In-Zn-O in the amorphous phase (In:Zn at. ratio 1:3), O atom (neighbours Zn at 1.87 Å (which has 3 O), Zn at 2.00 Å (5 O), Zn at 2.01 Å (4 O), In at 2.26 Å (6 O); 3.16 Å from the defect) at an O vacancy (charge 0; the missing O was bonded to 1 In and 3 Zn; nearest metals Zn at 1.7 Å, Zn at 1.8 Å, In at 2.0 Å, Zn at 2.4 Å and In at 3.3 Å), spectrum broadened by 1 eV, photon energies calibrated using the experimental ZnO peak by r2SCAN with a full core hole (remark: such values missed their lab check; a learned potential made the glass) -> O K-edge absorption onset at a cross section of 0.25 Mb 531.68 eV, O K-edge XAS centroid (528–548 eV) 538.70 eV, O K-edge XAS peak position (1st of 3 peaks) 534.0 eV, position of the 2nd of 3 oxygen K-edge absorption peaks 536.5 eV, O K-edge XANES peak position (peak 3 of 3) 539.8 eV
amorphous-phase InGaZnO$_4$, O atom (neighbours Ga at 1.83 Å (which has 4 O), Zn at 1.94 Å (5 O), Zn at 2.05 Å (6 O), In at 2.61 Å (6 O)), sample 7, generated by quenching, no defect introduced, smeared by 1 eV, energy axis anchored to the peak position measured for ZnO by r2SCAN with a full core hole (remark: such values missed their lab check; a learned potential made the glass) -> O K-edge absorption onset at a cross section of 0.25 Mb 531.89 eV, O K-edge XAS centroid (528–548 eV) 538.64 eV, O K-edge XAS peak position (1st of 4 peaks) 535.3 eV, position of the 2nd of 4 oxygen K-edge absorption peaks 536.7 eV, O K-edge XANES peak position (peak 3 of 4) 538.6 eV, 4th peak energy in O K-XANES (of 4 peaks) 545.7 eV
amorphous indium gallium zinc oxide with an atomic ratio of In:Ga:Zn = 2:1:2, O atom (neighbours Ga at 1.85 Å (which has 4 O), Zn at 1.99 Å (5 O), In at 2.19 Å (6 O)), sample 3, generated by quenching, no defect introduced, smeared by 1 eV, energy axis anchored to the peak position measured for ZnO by LAK with a full core hole on r2SCAN geometries (remark: such values missed their lab check; a learned potential made the glass) -> O K-edge absorption onset at a cross section of 0.25 Mb 531.91 eV, O K-edge XAS centroid (528–548 eV) 538.41 eV, O K-edge XAS peak position (1st of 3 peaks) 536.0 eV, position of the 2nd of 3 oxygen K-edge absorption peaks 538.7 eV, O K-edge XANES peak position (peak 3 of 3) 544.5 eV
amorphous-phase Ga$_2$O$_3$, O atom (neighbours Ga at 1.86 Å (which has 4 O), Ga at 1.89 Å (5 O), Ga at 1.94 Å (5 O)), sample 1, generated by quenching, no defect introduced, smeared by 1 eV, energy axis anchored to the peak position measured for ZnO by r2SCAN with half a core hole (remark: such values missed their lab check; a learned potential made the glass) -> O K-edge absorption onset at a cross section of 0.25 Mb 533.33 eV, O K-edge XAS centroid (528–548 eV) 539.26 eV, O K-edge XAS peak position (1st of 3 peaks) 535.5 eV, position of the 2nd of 3 oxygen K-edge absorption peaks 538.2 eV, O K-edge XANES peak position (peak 3 of 3) 544.8 eV
amorphous In-Ga-Zn oxide (In:Ga:Zn = 3:1:2), O atom (neighbours In at 2.08 Å (which has 6 O), In at 2.10 Å (5 O), In at 2.10 Å (5 O)), defect-free, quenched sample 4, 1 eV broadening, energy scale calibrated to ZnO's measured peak by r2SCAN with half a core hole (remark: such values missed their lab check; a learned potential made the glass) -> O K-edge absorption onset at a cross section of 0.25 Mb 530.73 eV, O K-edge XAS centroid (528–548 eV) 538.48 eV, O K-edge XAS peak position (1st of 3 peaks) 532.3 eV, position of the 2nd of 3 oxygen K-edge absorption peaks 535.1 eV, O K-edge XANES peak position (peak 3 of 3) 539.6 eV
amorphous In2O3, O atom (neighbours In at 2.10 Å (which has 5 O), In at 2.12 Å (5 O), In at 2.30 Å (6 O), In at 2.30 Å (6 O)), defect-free, quenched sample 4, 1 eV broadening, energy scale calibrated to ZnO's measured peak by r2SCAN with half a core hole (remark: such values missed their lab check; a learned potential made the glass) -> O K-edge absorption onset at a cross section of 0.25 Mb 531.38 eV, O K-edge XAS centroid (528–548 eV) 538.30 eV, O K-edge XAS peak position (1st of 3 peaks) 533.5 eV, position of the 2nd of 3 oxygen K-edge absorption peaks 538.0 eV, O K-edge XANES peak position (peak 3 of 3) 543.4 eV
In-Ga-O in the amorphous phase (In:Ga at. ratio 3:1), O atom (neighbours In at 2.07 Å (which has 6 O), In at 2.23 Å (6 O), In at 2.34 Å (6 O), In at 2.60 Å (6 O)), sample 2, generated by quenching, no defect introduced, smeared by 1 eV, energy axis anchored to the peak position measured for ZnO by r2SCAN with half a core hole (remark: such values missed their lab check; a learned potential made the glass) -> O K-edge absorption onset at a cross section of 0.25 Mb 530.57 eV, O K-edge XAS centroid (528–548 eV) 537.82 eV, O K-edge XAS peak position (1st of 2 peaks) 532.6 eV, position of the 2nd of 2 oxygen K-edge absorption peaks 538.2 eV
amorphous In-Ga-Zn oxide (In:Ga:Zn = 4:2:3), O atom (neighbours In at 2.03 Å (which has 6 O), In at 2.07 Å (5 O), In at 2.08 Å (5 O)), defect-free, quenched sample 1, 1 eV broadening, energy scale calibrated to ZnO's measured peak by r2SCAN with a full core hole (remark: such values missed their lab check; a learned potential made the glass) -> O K-edge absorption onset at a cross section of 0.25 Mb 531.48 eV, O K-edge XAS centroid (528–548 eV) 538.67 eV, O K-edge XAS peak position (1st of 3 peaks) 533.1 eV, position of the 2nd of 3 oxygen K-edge absorption peaks 538.0 eV, O K-edge XANES peak position (peak 3 of 3) 540.2 eV
amorphous In-Ga-Zn oxide (In:Ga:Zn = 5:1:6), mean spectrum of 8 random O atoms, defect-free, quenched sample 2, 1 eV broadening, energy scale calibrated to ZnO's measured peak by r2SCAN with half a core hole (remark: such values missed their lab check; a learned potential made the glass) -> O K-edge absorption onset at a cross section of 0.25 Mb 531.31 eV, O K-edge XAS centroid (528–548 eV) 538.52 eV, O K-edge XAS peak position (1st of 2 peaks) 534.6 eV, position of the 2nd of 2 oxygen K-edge absorption peaks 538.7 eV
amorphous In-Ga-Zn oxide (In:Ga:Zn = 1:1:4), O atom (neighbours Ga at 1.90 Å (which has 4 O), Zn at 1.94 Å (4 O), Zn at 1.98 Å (3 O), Zn at 2.06 Å (4 O); 3.45 Å from the defect) at an O vacancy (charge 0; the missing O was bonded to 4 Zn; nearest metals Zn at 1.5 Å, Zn at 1.8 Å, Zn at 1.9 Å, Zn at 2.8 Å and Zn at 3.3 Å), 1 eV broadening, energy scale calibrated to ZnO's measured peak by r2SCAN with a full core hole (remark: such values missed their lab check; a learned potential made the glass) -> O K-edge absorption onset at a cross section of 0.25 Mb 532.37 eV, O K-edge XAS centroid (528–548 eV) 538.65 eV, O K-edge XAS peak position (1st of 2 peaks) 537.3 eV, position of the 2nd of 2 oxygen K-edge absorption peaks 543.1 eV
amorphous indium gallium zinc oxide with an atomic ratio of In:Ga:Zn = 10:1:1, O atom (neighbours Ga at 1.89 Å (which has 5 O), In at 2.16 Å (6 O), In at 2.26 Å (6 O), In at 2.33 Å (6 O)), sample 3, generated by quenching, no defect introduced, smeared by 1 eV, energy axis anchored to the peak position measured for ZnO by r2SCAN with half a core hole (remark: such values missed their lab check; a learned potential made the glass) -> O K-edge absorption onset at a cross section of 0.25 Mb 531.65 eV, O K-edge XAS centroid (528–548 eV) 538.87 eV, O K-edge XAS peak position (1st of 4 peaks) 535.4 eV, position of the 2nd of 4 oxygen K-edge absorption peaks 538.4 eV, O K-edge XANES peak position (peak 3 of 4) 540.7 eV, 4th peak energy in O K-XANES (of 4 peaks) 546.2 eV
amorphous indium gallium zinc oxide with an atomic ratio of In:Ga:Zn = 1:1:2, hydroxyl's O at interstitial H (charge +1) by r2SCAN with a full core hole (remark: such values missed their lab check; a learned potential made the glass; some sites include a lasting rearrangement of the glass) -> site-averaged O K-edge XANES onset energy (16 sites, 0.25 Mb cross-section criterion, 1 eV broadening, energy scale aligned with the measured ZnO peak) 533.57 eV, photon energy at which the O K-edge absorption cross-section rises to 0.25 Mb (lowest of 16 sites, 1 eV broadening, calibrated on the experimental ZnO peak) 532.88 eV, highest O K-edge XAS onset energy among 16 sites (at a cross section of 0.25 Mb, broadened by 1 eV, aligned to the experimental ZnO peak) 534.38 eV, standard deviation (1σ) of the O K-edge absorption onset over 16 sites 0.44 eV, site-averaged oxygen K-edge X-ray absorption onset for the 3 atoms bound to 1 gallium and 1 zinc (taken at 0.25 Mb after 1 eV broadening and calibration to the experimental peak of ZnO) 533.74 eV, site-averaged oxygen K-edge X-ray absorption onset for the 4 atoms bound to 2 indium and 1 zinc (taken at 0.25 Mb after 1 eV broadening and calibration to the experimental peak of ZnO) 533.23 eV
amorphous indium gallium zinc oxide with an atomic ratio of In:Ga:Zn = 4:1:1, O atom (neighbours Ga at 1.81 Å (which has 4 O), Ga at 1.87 Å (4 O), Zn at 1.95 Å (4 O)), sample 2, generated by quenching, no defect introduced, smeared by 1 eV, energy axis anchored to the peak position measured for ZnO by r2SCAN with a full core hole (remark: such values missed their lab check; a learned potential made the glass) -> O K-edge absorption onset at a cross section of 0.25 Mb 532.75 eV, O K-edge XAS centroid (528–548 eV) 538.71 eV, O K-edge XAS peak position (only peak) 536.5 eV
In-Zn-O in the amorphous phase (In:Zn at. ratio 1:1), O atom (of a hydroxyl; neighbours Zn at 1.96 Å (which has 5 O), Zn at 2.05 Å (4 O), In at 2.25 Å (5 O); H at 0.976 Å; 0.98 Å from the defect) at interstitial H (charge +1; as a hydroxyl; nearest metals Zn at 2.3 Å, Zn at 2.5 Å, In at 2.7 Å, Zn at 2.7 Å and In at 2.9 Å), spectrum broadened by 1 eV, photon energies calibrated using the experimental ZnO peak by r2SCAN with half a core hole (remark: such values missed their lab check; a learned potential made the glass; includes a lasting rearrangement of the glass) -> O K-edge absorption onset at a cross section of 0.25 Mb 533.95 eV, O K-edge XAS centroid (528–548 eV) 540.01 eV, O K-edge XAS peak position (1st of 3 peaks) 539.4 eV, position of the 2nd of 3 oxygen K-edge absorption peaks 544.0 eV, O K-edge XANES peak position (peak 3 of 3) 547.2 eV
amorphous indium gallium zinc oxide with an atomic ratio of In:Ga:Zn = 2:1:1, O atom (neighbours Ga at 1.82 Å (which has 4 O), In at 2.11 Å (5 O), In at 2.23 Å (6 O)), sample 1, generated by quenching, no defect introduced, smeared by 1 eV, energy axis anchored to the peak position measured for ZnO by r2SCAN with a full core hole (remark: such values missed their lab check; a learned potential made the glass) -> O K-edge absorption onset at a cross section of 0.25 Mb 531.82 eV, O K-edge XAS centroid (528–548 eV) 538.34 eV, O K-edge XAS peak position (1st of 2 peaks) 534.0 eV, position of the 2nd of 2 oxygen K-edge absorption peaks 536.9 eV
amorphous indium gallium zinc oxide with an atomic ratio of In:Ga:Zn = 5:1:3, O atom (neighbours Zn at 1.96 Å (which has 4 O), Zn at 2.02 Å (5 O), In at 2.13 Å (6 O), In at 2.16 Å (6 O)), sample 2, generated by quenching, no defect introduced, smeared by 1 eV, energy axis anchored to the peak position measured for ZnO by r2SCAN with a full core hole (remark: such values missed their lab check; a learned potential made the glass) -> O K-edge absorption onset at a cross section of 0.25 Mb 531.94 eV, O K-edge XAS centroid (528–548 eV) 538.44 eV, O K-edge XAS peak position (1st of 2 peaks) 535.4 eV, position of the 2nd of 2 oxygen K-edge absorption peaks 537.5 eV
In-Ga-O in the amorphous phase (In:Ga at. ratio 1:1), O atom (of a hydroxyl; neighbours Ga at 1.96 Å (which has 5 O), In at 2.09 Å (6 O); H at 1.008 Å; 1.01 Å from the defect) at interstitial H (charge +1; as a hydroxyl; nearest metals Ga at 2.5 Å, Ga at 2.7 Å, In at 2.7 Å, In at 2.7 Å and Ga at 2.8 Å), spectrum broadened by 1 eV, photon energies calibrated using the experimental ZnO peak by LAK with a full core hole on r2SCAN geometries (remark: such values missed their lab check; a learned potential made the glass) -> O K-edge absorption onset at a cross section of 0.25 Mb 533.24 eV, O K-edge XAS centroid (528–548 eV) 539.75 eV, O K-edge XAS peak position (1st of 2 peaks) 534.8 eV, position of the 2nd of 2 oxygen K-edge absorption peaks 539.6 eV
amorphous indium gallium zinc oxide with an atomic ratio of In:Ga:Zn = 2:2:1, O atom (neighbours Ga at 1.92 Å (which has 5 O), In at 2.05 Å (5 O), In at 2.12 Å (6 O)), sample 4, generated by quenching, no defect introduced, smeared by 1 eV, energy axis anchored to the peak position measured for ZnO by r2SCAN with half a core hole (remark: such values missed their lab check; a learned potential made the glass) -> O K-edge absorption onset at a cross section of 0.25 Mb 531.41 eV, O K-edge XAS centroid (528–548 eV) 538.85 eV, O K-edge XAS peak position (1st of 4 peaks) 534.2 eV, position of the 2nd of 4 oxygen K-edge absorption peaks 539.7 eV, O K-edge XANES peak position (peak 3 of 4) 541.5 eV, 4th peak energy in O K-XANES (of 4 peaks) 545.6 eV
amorphous indium gallium zinc oxide with an atomic ratio of In:Ga:Zn = 1:3:2, O atom (of those within 4 Å) whose 1s level changes most at an O vacancy (charge 0) by r2SCAN with half a core hole (remark: such values missed their lab check; a learned potential made the glass) -> site-averaged O K-edge XANES onset energy (16 sites, 0.25 Mb cross-section criterion, 1 eV broadening, energy scale aligned with the measured ZnO peak) 532.28 eV, photon energy at which the O K-edge absorption cross-section rises to 0.25 Mb (lowest of 16 sites, 1 eV broadening, calibrated on the experimental ZnO peak) 531.37 eV, highest O K-edge XAS onset energy among 16 sites (at a cross section of 0.25 Mb, broadened by 1 eV, aligned to the experimental ZnO peak) 533.04 eV, standard deviation (1σ) of the O K-edge absorption onset over 16 sites 0.49 eV, site-averaged oxygen K-edge X-ray absorption onset for the 4 atoms bound to 2 gallium and 1 zinc (taken at 0.25 Mb after 1 eV broadening and calibration to the experimental peak of ZnO) 532.78 eV, site-averaged oxygen K-edge X-ray absorption onset for the 3 atoms bound to 1 gallium and 3 zinc (taken at 0.25 Mb after 1 eV broadening and calibration to the experimental peak of ZnO) 532.03 eV